With DFT-HSE06, we obtain for Li substituting for Cu (site 2 of 3) in Y6CoCu5 (C2/m) (1 in 10) a substitution energy E_sub of 0.6 eV. With PET-OMat-S (machine-learned potential), we obtain for a substitutional Nb impurity at the Ti site in titanium iron cobalt antimonide Ti2FeCoSb2 (P-4m2) (1 in every 8 substituted) a substitution energy E_sub of 0.1 eV. With DFT-HSE06, we obtain for Li substituting for Cu (site 1 of 2) in Cu3SbSe4 (I-42m) (1 in 12) (remark: doubtful: it includes the strain energy of another functional's geometry) a substitution energy E_sub of -1.6 eV. Calculations on a substitutional Mn impurity at the P site in AgCu2PS4 (Pmn2_1) (1 in every 4 substituted) with TM (remark: doubtful: it includes the strain energy of another functional's geometry) yield a substitution energy E_sub of -0.1 eV. With DFT-HSE06, we obtain for B substituting for C in V4Au2CN (P-3m1) (1 in 4) a substitution energy E_sub of 0.8 eV. With DFT-HSE06, we obtain for a substitutional Pb impurity at the Al site (next to 4 Ag and 8 Al) in intermetallic Ag6Al5 (Cm) (1 in every 15 substituted) a substitution energy E_sub of 1.1 eV. Calculations on a substitutional Mn impurity at the Ag site in magnesium silver tin selenide MgAg2SnSe4 (I-42m) (1 in every 10 substituted) with DFT-PBEsol yield a substitution energy E_sub of 0.2 eV. Calculations on Zr substituting for Ti (6-fold site) in Ti3Ni4Si4 (C2/m) (1 in 9) with r²SCAN+rVV10 yield a substitution energy E_sub of -0.7 eV. With AM05, we obtain for a substitutional Cl impurity at the Se site (site 3 of 4) in magnesium lead selenide MgPb2Se3 (P-3m1) (1 in every 18 substituted) (remark: doubtful: it includes the strain energy of another functional's geometry) a substitution energy E_sub of -0.1 eV. Calculations on a substitutional Br impurity at the Te site in copper zinc gallium telluride CuZn2GaTe4 (I-42m) (1 in every 16 substituted) with DFT-PBEsol yield a substitution energy E_sub of 0.5 eV. Calculations on Hf substituting for Y in CrB-type YSi (Cmcm) (1 in 16) with DFT-PBEsol yield a substitution energy E_sub of 0.5 eV. Calculations on a substitutional Au impurity at the Zn site (site 4 of 5) in 15R-zinc sulphide (R3m) (1 in every 15 substituted) with r²SCAN+rVV10 yield a substitution energy E_sub of 3.1 eV.